Calculated properties

According to PBEsol, the band of the rock of CH3 bonded to Si (the highest in wavenumber of 3 such; 3 modes per cell) at the reacting site before the step O-SiMe3* + SiCl4 → O-SiCl3* + SiMe3Cl (earlier: SiMe3(NMe2) binds at O-H and loses NMe2 as HNMe2) on alpha-cristobalite SiO2 (101) surface carrying 4.9 × 10¹⁴ single silanols/cm² (1.6 nm² cell) (remark: not checked against measurements) has an infrared intensity per cell for polarization perpendicular to the surface of 40 km/mol. At the rev-vdW-DF2 level, the band of the skeletal bend at N bonded to two C and Si (the highest in wavenumber of 3 such; one mode per cell) at the reacting site before the step O-SiH2(NEt2)* + H2O → O-SiH2(OH)* + HNEt2 (earlier: SiH2(NEt2)2 binds at O-H and loses NEt2 as HNEt2) on amorphous InGaZnO4 surface with 6.9 OH groups per nm² (1.2 nm² cell) (remark: not checked against measurements; one small patch, and a learned potential made the glass) shows an infrared intensity per cell for polarization perpendicular to the surface of 0.9 km/mol. According to PBEsol, the band of the antisymmetric N-H stretch of weakly hydrogen-bonded NH2 bonded to Si (2 modes per cell) at the reacting site after the step N-H* + Mo(NtBu)2(NMe2)2 → N-Mo(NtBu)2(NMe2)* + HNMe2 on β-Si3N4(0001) with 6.0 NH2 and 6.0 NH per nm² (1.5 nm² cell) (remark: not checked against measurements; the product may have lower forms; rough, from few k-points) has an absolute IR intensity A per cell (E ∥ surface, both directions summed) of 430 km/mol. At the rev-vdW-DF2 level, the band of the Si-H stretch of SiH bonded to three Si (the higher in wavenumber of 2 such; one mode per cell) at the reacting site after the step H2O(g) → OH* + H* (at two bonded surface atoms (bare Si and bare Si)) on otherwise H-covered Si(110) (1.3 nm² cell) (remark: not checked against measurements; the product may have lower forms) shows an infrared intensity per cell for polarization perpendicular to the surface of 9.5 km/mol. According to PBEsol, the band of the bend of CH bonded to two C and Ru (mixed with the C-C stretch of CH bonded to two C and Ru; umbrella of CH3 bonded to C; the highest in wavenumber of 5 such; 2 modes per cell) at the reacting site after the step O-H* + Ru(EtCp)2 → O-Ru(EtCp)* + EtCpH on hydroxylated alpha-Al2O3 (0001) carrying 15.3 × 10¹⁴ bridging OH/cm² (1.4 nm² cell) (remark: not checked against measurements; the product may have lower forms; rough, from few k-points) has an absolute IR intensity A per cell (E ∥ surface, both directions summed) of 15 km/mol.